{"formula": "monoclinic Nb2O5 (100) with a zinc-blende BeTe (110) overlayer", "xc": "r2SCAN+rVV10", "ideal work of separation (W_sep) [J m⁻²]": 0.548, "minimum interfacial distance [Å]": 1.53, "interface dipole [eV]": 0.419}
{"formula": "P42/mnm RuO2(110) on Pmmn CuTe(001), fit 2", "xc": "r2SCAN+rVV10", "ideal work of separation (W_sep) [J m⁻²]": 0.468, "minimum interfacial distance [Å]": 2.49, "work function of RuO2 minus that of CuTe [eV]": 0.793}